Task: estimate the GGA-PBEsol result for a single adsorbed Cu atom on Cu(100) surface-alloyed with Mg to 25% of the top layer (remark: the same calculation in r2SCAN+rVV10 missed its lab check on metal adatoms; the adatom is metastable, as it's lower once it enters or rearranges the surface; the added element's arrangement is assumed).
Answer: adatom adsorption energy, E_ads = E(slab+atom) − E(slab) − E(atom) -3.300 eV

Q: What does RPBE give for a single W adatom on the Ru(0001) surface alloy with 25 at.% Si in the outermost layer (remark: the same calculation in r2SCAN+rVV10 missed its lab check on metal adatoms; the added element's arrangement is assumed)?
A: The adatom adsorption energy, E_ads = E(slab+atom) − E(slab) − E(atom) is -5.893 eV.